HSE06 on r²SCAN geometries run on a-InGaZnO4, Zn atom (bonded to 4 O; to 5 O without the defect; 2.58 Å from the defect) at interstitial H (charge -1; as a hydroxyl; nearest metals Zn at 2.6 Å, Ga at 2.7 Å, In at 2.7 Å, Zn at 2.8 Å and Ga at 2.8 Å) (remark: such values missed their lab check; a learned potential made the glass; metals trap two of the electrons, and in HSE06 such forms are almost never as stable as charge +1) finished: ⁶⁷Zn quadrupolar coupling constant C_Q = 22.9 MHz
transition-state theory on HSE06-D3(BJ)//r²SCAN+rVV10 run on non-crystalline SiO2 with 4.1 surface OH groups per square nanometer, reaction [C2H5O]* + MoOCl4 → Cl* + [C2H5O]MoOCl3 at a full inhibitor layer of ethanol (bound by EtOH + OH* → C2H5O* + H2O; 3.4 per nm²), 1.45 nm² supercell, gas pressure 10 Pa (remark: not checked against measurements; an unconfirmed saddle; one patch of a glass that a learned potential made; the slab has a lower form; with estimated vibrations) finished: log₁₀ of the net reaction rate per surface site (s⁻¹) at 250 °C, side reactions ignored = -5.5, log₁₀ of the net reaction rate per surface site (s⁻¹) at 400 °C, side reactions ignored = -4.5, log₁₀ of the net reaction rate per surface site (s⁻¹) at 550 °C, side reactions ignored = -3.9
DFT (r2SCAN) run on ferroelectric orthorhombic HfO2, Ag at an interstitial site (remark: the spin is unsure; a lower state may be missing) finished: number of unpaired electrons (q = +3) = 0.0, number of unpaired electrons (q = +2) = 1, number of unpaired electrons (q = +1) = 0.0, number of unpaired electrons (q = -1) = 0.0, on-site magnetic moment of Ag in the +2 charge state, integrated over the PAW sphere = 0.36 μB
harmonic transition-state theory on RPBE//rev-vdW-DF2 run on reaction of adsorbed cyclo[C(CHC)CHCHCHCHCH] with adsorbed O to adsorbed cyclo[C(CHC)CHCCHCHCH] and OH on Ru(10-11) (remark: close to its periodic image, so may depend on the cell's size) finished: common logarithm of the rate constant of the forward reaction in s⁻¹ per site, at 200 °C and unit coverages = -6.9, common logarithm of the rate constant of the forward reaction in s⁻¹ per site, at 300 °C and unit coverages = -3.4, common logarithm of the rate constant of the forward reaction in s⁻¹ per site, at 400 °C and unit coverages = -0.9, base-10 logarithm of the per-site reverse rate constant in s⁻¹ at 300 °C and unit coverages = 4.4